Calculated properties

KPdPaSe3 (Cmcm) by r2SCAN+rVV10 -> mean Bader charge on potassium atoms 0.82 e, mean Bader charge on palladium atoms -0.19 e, mean Bader charge on protactinium atoms 2.08 e, mean Bader charge on selenium atoms -0.90 e
cubic Cl6LiLuRb2 (Fm-3m) by r2SCAN+rVV10 -> mean Bader charge on rubidium atoms 0.89 e, mean Bader charge on lithium atoms 0.92 e, mean Bader charge on lutetium atoms 2.12 e, mean Bader charge on chlorine atoms -0.80 e
rhombohedral GeLi3Mg5Sb3 (R3m) by r2SCAN -> mean Bader charge on lithium atoms 0.87 e, mean Bader charge on magnesium atoms 1.55 e, mean Bader charge on germanium atoms -3.05 e, mean Bader charge on antimony atoms -2.44 e
cubic Ga2Nd3Ni6 (Im-3m) by r2SCAN -> mean Bader charge on neodymium atoms 1.19 e, mean Bader charge on nickel atoms -0.49 e, mean Bader charge on gallium atoms -0.29 e
La2CdB10O19 (C2) by r2SCAN -> mean Bader charge on lanthanum atoms 2.29 e, mean Bader charge on cadmium atoms 1.45 e, mean Bader charge on boron atoms 2.43 e, mean Bader charge on oxygen atoms -1.60 e
tetragonal CeCo2Ge2 (I4/mmm) by r2SCAN -> mean Bader charge on cerium atoms 1.53 e, mean Bader charge on cobalt atoms -0.27 e, mean Bader charge on germanium atoms -0.50 e
BaAgSb (P63/mmc) by r2SCAN+rVV10 -> mean Bader charge on barium atoms 1.33 e, mean Bader charge on silver atoms -0.33 e, mean Bader charge on antimony atoms -1.00 e
Al10Ge2O19 (Cmc21) by r2SCAN -> mean Bader charge on aluminum atoms 2.58 e, mean Bader charge on germanium atoms 2.50 e, mean Bader charge on oxygen atoms -1.62 e
rhombohedral Np3PaRb4S8 (R-3m) by r2SCAN+rVV10 -> mean Bader charge on rubidium atoms 0.79 e, mean Bader charge on protactinium atoms 2.14 e, mean Bader charge on neptunium atoms 1.82 e, mean Bader charge on sulfur atoms -1.34 e
ZnFe2(SeO3)4 (Pc) by r2SCAN+U -> mean Bader charge on zinc atoms 1.41 e, mean Bader charge on iron atoms 2.00 e, mean Bader charge on selenium atoms 2.12 e, mean Bader charge on oxygen atoms -1.16 e
orthorhombic Au4LaSr (Immm) by r2SCAN -> mean Bader charge on strontium atoms 1.46 e, mean Bader charge on lanthanum atoms 1.69 e, mean Bader charge on gold atoms -0.79 e
triclinic C9H11ClN2O (P-1) by r2SCAN+rVV10 -> mean Bader charge on carbon atoms 0.19 e, mean Bader charge on hydrogen atoms 0.27 e, mean Bader charge on oxygen atoms -1.23 e, mean Bader charge on nitrogen atoms -1.35 e, mean Bader charge on chlorine atoms -0.77 e
Sc2Br3Cl (C2/m) by r2SCAN+rVV10 -> mean Bader charge on scandium atoms 1.54 e, mean Bader charge on bromine atoms -0.77 e, mean Bader charge on chlorine atoms -0.79 e
orthorhombic IrNi2Zn (Pmm2) by r2SCAN -> mean Bader charge on nickel atoms 0.06 e, mean Bader charge on iridium atoms -0.54 e, mean Bader charge on zinc atoms 0.41 e
orthorhombic InMnS3Zr (Cmcm) by r2SCAN -> mean Bader charge on manganese atoms 1.01 e, mean Bader charge on indium atoms 0.72 e, mean Bader charge on zirconium atoms 1.98 e, mean Bader charge on sulfur atoms -1.24 e
tetragonal FK3O4Ru (I4/mcm) by r2SCAN -> mean Bader charge on potassium atoms 0.87 e, mean Bader charge on ruthenium atoms 2.04 e, mean Bader charge on oxygen atoms -0.95 e, mean Bader charge on fluorine atoms -0.88 e
orthorhombic BaCaMnSe3 (Cmcm) by r2SCAN+rVV10 -> mean Bader charge on barium atoms 1.47 e, mean Bader charge on calcium atoms 1.48 e, mean Bader charge on manganese atoms 1.00 e, mean Bader charge on selenium atoms -1.32 e
cubic CaGaInSr (F-43m) by r2SCAN -> mean Bader charge on strontium atoms 1.25 e, mean Bader charge on calcium atoms 1.32 e, mean Bader charge on indium atoms -1.33 e, mean Bader charge on gallium atoms -1.25 e
CaC2O4·H2O (P21/c) by r2SCAN+rVV10 -> mean Bader charge on calcium atoms 1.67 e, mean Bader charge on hydrogen atoms 0.63 e, mean Bader charge on carbon atoms 1.75 e, mean Bader charge on oxygen atoms -1.28 e
monoclinic CoLa2 (C2/m) by r2SCAN+rVV10 -> mean Bader charge on lanthanum atoms 0.64 e, mean Bader charge on cobalt atoms -1.29 e
tetragonal AlAuY2 (P4/mmm) by r2SCAN -> mean Bader charge on yttrium atoms 1.58 e, mean Bader charge on gold atoms -1.85 e, mean Bader charge on aluminum atoms -1.32 e
monoclinic C15H17ClO (P21) by r2SCAN+rVV10 -> mean Bader charge on carbon atoms 0.06 e, mean Bader charge on hydrogen atoms 0.03 e, mean Bader charge on oxygen atoms -1.21 e, mean Bader charge on chlorine atoms -0.26 e
tetragonal chromium antimonate (CrSbO4) (I41md) by r2SCAN+U -> mean Bader charge on chromium atoms 1.94 e, mean Bader charge on antimony atoms 3.10 e, mean Bader charge on oxygen atoms -1.26 e
orthorhombic AgBi3O6 (Cmc21) by r2SCAN -> mean Bader charge on silver atoms 0.86 e, mean Bader charge on bismuth atoms 2.04 e, mean Bader charge on oxygen atoms -1.17 e